mono-H-terminated Si(111), one H per top-layer Si, etch step (*Si)SiF3 + HF(g) + H2O(g) → *SiH + H2O(g) + SiF4(g) (HF breaking the last Si-Si back bond, with H2O as the proton's relay; once the site has reacted with 2 HF), 1.15 nm^2 surface supercell by r²SCAN+rVV10 (remark: not checked against measurements) → E_ads of both molecules together before reaction (negative if bound) -0.81 eV, reaction energy ΔE = E(separated products) − E(separated reactants), best site found -1.73 eV, reaction energy to the adsorbed products, referenced to the separated reactants, excluding desorption -1.53 eV
a-SiO₂ surface, OH coverage 4.1 nm⁻², etch step (*O)3Si(OH) + HF(g) + H2O(g) → (*O)2SiF(OH) + *OH + H2O(g) (HF breaking the Si-O back bond, with H2O as the proton's relay), Si site, starting Si-O bonds (Å): 1.59, 1.61, 1.64, 1.65, cell 1.45 nm² by rev-vdW-DF2//r²SCAN+rVV10 (remark: not checked against measurements; one patch of a glass that a learned potential made; one site of one small amorphous model; the surface is metastable, as it has a lower form) → E_ads of both molecules together before reaction (negative if bound) -1.37 eV, reaction energy ΔE = E(separated products) − E(separated reactants) -1.03 eV, reaction energy ΔE = E(separated products) − E(separated reactants), best site found -1.34 eV, reaction energy to the adsorbed products, referenced to the separated reactants, excluding desorption -1.78 eV